DFT results

BSe (space group Fmm2) was studied in HSE06+D3, where its volume per atom equals 16.6 Å³/atom. ZrVZn (space group P4/nmm) (at 2.5 GPa) was studied in r2SCAN meta-GGA, where its volume per atom equals 16.4 Å³/atom. Within OFR2, InSc3Ag2 (space group P4/mmm) is found to have a volume per atom of 20.3 Å³/atom. Within r²SCAN+D3(BJ)-ATM, Hg2GeTe4 (space group I-42m) is found to have a volume per atom of 34.4 Å³/atom.